{"formula": "tetragonal ZrO₂ (P42/nmc) with cation sites 6.25% occupied by Ge and O sites 3.12% vacant, uncompensated", "case": "zero stress, one Zr₃₀Ge₂O₆₂ special quasirandom structure (SQS)", "xc": "DFT-PBEsol", "remark": "not checked against measurements", "average high-frequency dielectric constant ε_∞": 5.69}